Calculated properties

a-InGaZnO4 (low density, 5.53 g/cc), O atom (bonded to 1 In and 2 Ga; 2.67 Å from the defect) at an O vacancy holding two H (charge 0; as two H on metals; the missing O was bonded to 2 In, 1 Ga and 1 Zn; nearest metals Ga at 1.7 Å, Zn at 2.1 Å, In at 2.5 Å, In at 2.8 Å and Ga at 2.9 Å) by HSE06 on r2SCAN geometries (remark: such values missed their lab check; a learned potential made the glass) → ¹⁷O C_Q 5.86 MHz
a-Ga2O3, O atom (bonded to 3 Ga; 3.99 Å from the defect) at an O vacancy (charge 0; the missing O was bonded to 3 Ga; nearest metals Ga at 1.6 Å, Ga at 1.6 Å, Ga at 1.9 Å, Ga at 3.4 Å and Ga at 3.5 Å) by HSE06 on r2SCAN geometries (remark: such values missed their lab check; a learned potential made the glass; the sign means little, as η is near 1) → ¹⁷O C_Q 2.77 MHz
amorphous In-Ga-Zn oxide (In:Ga:Zn = 2:2:1), O atom (bonded to 4 In; 3.77 Å from the defect) at interstitial H (charge -1; as H on metal; nearest metals In at 1.9 Å, In at 2.0 Å, In at 2.2 Å, Zn at 2.9 Å and Ga at 3.2 Å) by HSE06 on r2SCAN geometries (remark: such values missed their lab check; a learned potential made the glass; usually not the lowest form at this charge) → ¹⁷O C_Q -2.19 MHz
amorphous indium gallium zinc oxide with an atomic ratio of In:Ga:Zn = 4:2:3, O atom (bonded to 2 In, 1 Ga and 1 Zn; to 2 In and 1 Ga without the defect; 3.61 Å from the defect) at interstitial H (charge -1; as a hydroxyl; nearest metals In at 2.3 Å, In at 2.5 Å, Zn at 2.5 Å, In at 2.6 Å and In at 2.8 Å) by DFT (r2SCAN) (remark: such values missed their lab check; a learned potential made the glass; metals trap two of the electrons, and in HSE06 such forms are almost never as stable as charge +1) → ¹⁷O C_Q 2.54 MHz, quadrupolar asymmetry 0.82
a-In2O3, O atom (bonded to 4 In; 3.90 Å from the defect) at an O vacancy holding two H (charge +2; as one H on metal and a hydroxyl; the missing O was bonded to 4 In; nearest metals In at 2.0 Å, In at 2.3 Å, In at 2.4 Å, In at 3.0 Å and In at 3.7 Å) by LAK on r2SCAN geometries (remark: such values missed their lab check; a learned potential made the glass) → ¹⁷O C_Q 1.42 MHz
amorphous indium gallium zinc oxide with an atomic ratio of In:Ga:Zn = 5:1:6, O atom (bonded to 1 In and 3 Zn; 3.14 Å from the defect) at interstitial H (charge -1; as H on metal; nearest metals In at 1.8 Å, Zn at 2.2 Å, Zn at 2.5 Å, Zn at 3.2 Å and In at 3.3 Å) by LAK on r2SCAN geometries (remark: such values missed their lab check; a learned potential made the glass; usually not the lowest form at this charge) → ¹⁷O C_Q 3.33 MHz
amorphous InGaO_x (In/Ga = 1/1), O atom (bonded to 2 In and 2 Ga; 2.88 Å from the defect) at an O vacancy (charge 0; the missing O was bonded to 3 In; nearest metals In at 1.7 Å, In at 1.9 Å, In at 2.6 Å, Ga at 3.4 Å and Ga at 3.5 Å) by DFT (r2SCAN) (remark: such values missed their lab check; a learned potential made the glass) → ¹⁷O C_Q 3.13 MHz, quadrupolar asymmetry 0.47
amorphous InZnO_x (In/Zn = 1/1), O atom (bonded to 2 In and 3 Zn at 1.97 to 2.37 Å), defect-free, melt-quenched sample 4 by LAK on r2SCAN geometries (remark: such values missed their lab check; a learned potential made the glass) → ¹⁷O C_Q -1.59 MHz
amorphous Ga-Zn oxide (Ga:Zn = 1:5), O atom (bonded to 1 Ga and 3 Zn; 3.27 Å from the defect) at an O vacancy holding two H (charge 0; as two H on metals; the missing O was bonded to 2 Ga and 1 Zn; nearest metals Ga at 1.7 Å, Zn at 1.9 Å, Ga at 2.9 Å, Zn at 3.4 Å and Zn at 3.6 Å) by DFT (r2SCAN) (remark: such values missed their lab check; a learned potential made the glass; includes a lasting rearrangement of the glass) → ¹⁷O C_Q -2.05 MHz, quadrupolar asymmetry 0.29
amorphous GaZnO_x (Ga/Zn = 1/1), O atom (bonded to 1 Ga and 2 Zn; 3.69 Å from the defect) at an O vacancy holding two H (charge +2; as one H on metal and a hydroxyl; the missing O was bonded to 2 Ga and 1 Zn; nearest metals Ga at 1.7 Å, Ga at 2.1 Å, Zn at 2.2 Å, Zn at 3.3 Å and Zn at 3.5 Å) by LAK on r2SCAN geometries (remark: such values missed their lab check; a learned potential made the glass) → ¹⁷O C_Q 4.43 MHz
amorphous GaZnO_x (Ga/Zn = 5/1), O atom (bonded to 3 Ga; 3.91 Å from the defect) at interstitial H (charge +1; as a hydroxyl; nearest metals Ga at 2.4 Å, Zn at 2.4 Å, Ga at 2.6 Å, Ga at 3.1 Å and Ga at 3.2 Å) by DFT (r2SCAN) (remark: such values missed their lab check; a learned potential made the glass) → ¹⁷O C_Q 5.96 MHz, quadrupolar asymmetry 0.35
amorphous indium gallium zinc oxide with an atomic ratio of In:Ga:Zn = 2:3:1, O atom (bonded to 3 Ga; 2.63 Å from the defect) at an O vacancy holding two H (charge 0; as two H on metals; the missing O was bonded to 1 In and 2 Ga; nearest metals Ga at 1.8 Å, In at 2.1 Å, Ga at 2.5 Å, Zn at 3.3 Å and Ga at 3.4 Å) by DFT (r2SCAN) (remark: such values missed their lab check; a learned potential made the glass) → ¹⁷O C_Q 4.27 MHz, quadrupolar asymmetry 0.55